{"formula": "reaction Ru(Cp)* → Ru* + (Cp)* on Al-terminated RuAl(100) precovered with 7.4 Al per nm²", "case": "in-plane cell area 1.07 nm²", "xc": "harmonic transition-state theory on r2SCAN+rVV10//rev-vdW-DF2", "remark": "the same calculation in rev-vdW-DF2 missed its lab check on clean surfaces' barriers; DFT didn't follow the whole path", "log10 of the forward rate constant in s⁻¹ at 200 °C": -12.3, "log10 of the forward rate constant in s⁻¹ at 300 °C": -7.9, "log10 of the forward rate constant in s⁻¹ at 400 °C": -4.8, "log10 of the reverse rate constant in s⁻¹ at 300 °C, per site at unit coverages": 10.0}
{"formula": "Ir(hfac)(CO)2* → Ir(CF3C(O)CC(CF3)O)(CO)2* + H* step on an iridium(111) surface precovered with 7.4 silicon atoms per nm²", "case": "1.61 nm² cell, hfac: hexafluoroacetylacetonate", "xc": "harmonic transition-state theory on RPBE//rev-vdW-DF2", "remark": "the surface itself rearranges; may be too fast, as any rise to the separated fragments isn't counted", "log10 of the forward rate constant in s⁻¹ at 200 °C": -4.2, "log10 of the forward rate constant in s⁻¹ at 300 °C": -1.0, "log10 of the forward rate constant in s⁻¹ at 400 °C": 1.2, "log₁₀ of the surface reaction probability per collision from the gas phase at 300 °C": -10.2}
{"formula": "reaction RuCp2* → Ru(Cp)* + (Cp)* on Ru(0001) precovered with 10.1 O per nm²", "case": "in-plane cell area 1.59 nm²", "xc": "harmonic transition-state theory on optB88-vdW//rev-vdW-DF2", "remark": "the same calculation in rev-vdW-DF2 missed its lab check on clean surfaces' barriers; DFT didn't follow the whole path; may be too fast, as any rise to the separated fragments isn't counted", "log10 of the forward rate constant in s⁻¹ at 200 °C": -7.2, "log10 of the forward rate constant in s⁻¹ at 300 °C": -3.5, "log10 of the forward rate constant in s⁻¹ at 400 °C": -1.0}
{"formula": "the reaction Al(CH3)2(Cp)* → Al(CH3)(Cp)* + CH3* on Al/Ir-terminated IrAl(110)", "xc": "harmonic transition-state theory on optB88-vdW//rev-vdW-DF2", "remark": "the same calculation in rev-vdW-DF2 missed its lab check on barriers; an adsorbate's ring lies on the surface, and has nearly left its metal; close to its periodic image, so may depend on the cell's size", "log10 of the forward rate constant in s⁻¹ at 200 °C": 9.3, "log10 of the forward rate constant in s⁻¹ at 300 °C": 10.0, "log10 of the forward rate constant in s⁻¹ at 400 °C": 10.4, "log10 of the reverse rate constant in s⁻¹ at 300 °C, per site at unit coverages": 6.3}
{"formula": "reaction Co(iPr-amd)2* → Co(CH3CH(CH2)NC(CH3)NCH(CH3)CH3)(iPr-amd)* + H* on Co/Si-terminated CoSi(100) precovered with 5.1 Cl per nm²", "case": "1.56 nm² cell, iPr-amd: N,N'-diisopropylacetamidinate", "xc": "harmonic transition-state theory on RPBE//rev-vdW-DF2", "remark": "includes a transfer of charge that depends on the cell, and is probably overstated; the surface itself rearranges; the layer rearranges into a higher form than its reference, and a lower one may exist; may be too fast, as any rise to the separated fragments isn't counted; may be bound too weakly, as this method favours another spin", "log10 of the forward rate constant in s⁻¹ at 200 °C": -50.8, "log10 of the forward rate constant in s⁻¹ at 300 °C": -40.6, "log10 of the forward rate constant in s⁻¹ at 400 °C": -33.5}
{"formula": "H atom transfer from adsorbed N(CH3)2 to the Si-terminated Mo5Si3(110) surface, leaving CH3NCH2*", "xc": "harmonic transition-state theory on rev-vdW-DF2", "remark": "this method missed its lab check on barriers", "log10 of the forward rate constant in s⁻¹ at 200 °C": -1.0, "log10 of the forward rate constant in s⁻¹ at 300 °C": 1.5, "log10 of the forward rate constant in s⁻¹ at 400 °C": 3.2, "log10 of the reverse rate constant in s⁻¹ at 300 °C, per site at unit coverages": -1.3}
{"formula": "CH3I* → CH3* + I* step on ZrSi2(021) with Si termination and axes c < a < b", "xc": "harmonic transition-state theory on rev-vdW-DF2", "remark": "this method missed its lab check on barriers", "log10 of the forward rate constant in s⁻¹ at 200 °C": 6.3, "log10 of the forward rate constant in s⁻¹ at 300 °C": 7.4, "log10 of the forward rate constant in s⁻¹ at 400 °C": 8.2, "log10 of the reverse rate constant in s⁻¹ at 300 °C, per site at unit coverages": -11.0, "log₁₀ of the surface reaction probability per collision from the gas phase at 300 °C": -1.8}
{"formula": "surface reaction CCCHC(O)CO_ads → CCCHC(C)O_ads + O_ads on single-crystal Rh(100)", "xc": "harmonic transition-state theory on r2SCAN+rVV10//rev-vdW-DF2", "remark": "the same calculation in rev-vdW-DF2 missed its lab check on barriers", "log10 of the forward rate constant in s⁻¹ at 200 °C": 0.7, "log10 of the forward rate constant in s⁻¹ at 300 °C": 2.8, "log10 of the forward rate constant in s⁻¹ at 400 °C": 4.3, "log10 of the reverse rate constant in s⁻¹ at 300 °C, per site at unit coverages": 2.3}
{"formula": "decomposition of surface-bound Al(CH2CHCH2)I2 to surface-bound AlI2 and CH2CHCH2 on aluminum-terminated Ni2Al3(10-11)", "xc": "harmonic transition-state theory on optB88-vdW//rev-vdW-DF2", "remark": "the same calculation in rev-vdW-DF2 missed its lab check on barriers; the barrier may be too low, as DFT didn't follow the whole path", "log10 of the forward rate constant in s⁻¹ at 200 °C": 4.6, "log10 of the forward rate constant in s⁻¹ at 300 °C": 6.0, "log10 of the forward rate constant in s⁻¹ at 400 °C": 7.0, "log10 of the reverse rate constant in s⁻¹ at 300 °C, per site at unit coverages": 5.0, "log₁₀ of the surface reaction probability per collision from the gas phase at 300 °C": 0.0}
{"formula": "reaction Cu(Me-amd)* → Cu(CH3NC(CH2)NCH3)* + H* on Al/Cu-terminated θ-CuAl2(101)", "case": "Me-amd: N,N'-dimethylacetamidinate", "xc": "harmonic transition-state theory on optB88-vdW//rev-vdW-DF2", "remark": "the same calculation in rev-vdW-DF2 missed its lab check on barriers", "log10 of the forward rate constant in s⁻¹ at 200 °C": -1.8, "log10 of the forward rate constant in s⁻¹ at 300 °C": 0.5, "log10 of the forward rate constant in s⁻¹ at 400 °C": 2.1, "log10 of the reverse rate constant in s⁻¹ at 300 °C, per site at unit coverages": 6.5, "log₁₀ of the surface reaction probability per collision from the gas phase at 300 °C": 0.0}
{"formula": "reaction Ti(CH3)2Cp2* → Ti(CH2)(CH3)Cp2* + H* on Si-terminated C54-TiSi2(111) precovered with 5.5 I per nm²", "case": "in-plane cell area 1.82 nm²", "xc": "harmonic transition-state theory on rev-vdW-DF2", "remark": "this method missed its lab check on clean surfaces' barriers; the surface itself rearranges; the layer rearranges into a higher form than its reference, and a lower one may exist; may be too fast, as any rise to the separated fragments isn't counted", "log10 of the forward rate constant in s⁻¹ at 200 °C": -2.0, "log10 of the forward rate constant in s⁻¹ at 300 °C": 0.4, "log10 of the forward rate constant in s⁻¹ at 400 °C": 2.1}
{"formula": "MoO2Br2* + Si* → MoO2Br* + SiBr* on tetragonal MoSi2(112) (Si termination, precovered with 16.9 Si per nm²)", "case": "in-plane cell area 1.24 nm²", "xc": "harmonic transition-state theory on optB88-vdW//rev-vdW-DF2", "remark": "the same calculation in rev-vdW-DF2 missed its lab check on clean surfaces' barriers; the surface itself rearranges; the layer rearranges into a lower form than its reference; the layer has a lower arrangement that the search missed; may be too fast, as any rise to the separated fragments isn't counted", "base-10 logarithm of the per-site forward rate constant in s⁻¹ at 200 °C and unit coverages": 7.6, "base-10 logarithm of the per-site forward rate constant in s⁻¹ at 300 °C and unit coverages": 8.3, "base-10 logarithm of the per-site forward rate constant in s⁻¹ at 400 °C and unit coverages": 8.8}
{"formula": "the reaction C2H4* → CH2CH* + H* on Hf/N-terminated HfN(100)", "xc": "harmonic transition-state theory on optB88-vdW//rev-vdW-DF2", "remark": "the same calculation in rev-vdW-DF2 missed its lab check on barriers", "log10 of the forward rate constant in s⁻¹ at 200 °C": 3.6, "log10 of the forward rate constant in s⁻¹ at 300 °C": 5.2, "log10 of the forward rate constant in s⁻¹ at 400 °C": 6.4, "log10 of the reverse rate constant in s⁻¹ at 300 °C, per site at unit coverages": 6.2, "log₁₀ of the surface reaction probability per collision from the gas phase at 300 °C": -1.1}
{"formula": "reaction ScI3* + SiH3* → ScI2* + SiH3I* on Sc/Si-terminated ScSi(010) (axes c < a < b)", "xc": "harmonic transition-state theory on r2SCAN+rVV10//rev-vdW-DF2", "remark": "the same calculation in rev-vdW-DF2 missed its lab check on barriers; the barrier may be too low, as DFT didn't follow the whole path; the path's real top is probably higher; only an estimate, as no saddle converged", "base-10 logarithm of the per-site forward rate constant in s⁻¹ at 200 °C and unit coverages": -3.6, "base-10 logarithm of the per-site forward rate constant in s⁻¹ at 300 °C and unit coverages": -0.7, "base-10 logarithm of the per-site forward rate constant in s⁻¹ at 400 °C and unit coverages": 1.4}
{"formula": "the reaction SiH2I2* → SiH2I* + I* on Co/Si-terminated CoSi2(110)", "xc": "harmonic transition-state theory on r2SCAN+rVV10//rev-vdW-DF2", "remark": "the same calculation in rev-vdW-DF2 missed its lab check on barriers; it probably has a faster way to split", "log10 of the forward rate constant in s⁻¹ at 200 °C": 9.3, "log10 of the forward rate constant in s⁻¹ at 300 °C": 9.9, "log10 of the forward rate constant in s⁻¹ at 400 °C": 10.3, "log10 of the reverse rate constant in s⁻¹ at 300 °C, per site at unit coverages": -2.4, "log₁₀ of the surface reaction probability per collision from the gas phase at 300 °C": 0.0}
{"formula": "dissociation of adsorbed CH2CHCH into adsorbed CHCHCH and H on Ni/Si-terminated NiSi(010) (b < a < c setting)", "xc": "harmonic transition-state theory on RPBE//rev-vdW-DF2", "log10 of the forward rate constant in s⁻¹ at 200 °C": 4.6, "log10 of the forward rate constant in s⁻¹ at 300 °C": 6.2, "log10 of the forward rate constant in s⁻¹ at 400 °C": 7.4, "log10 of the reverse rate constant in s⁻¹ at 300 °C, per site at unit coverages": 6.5}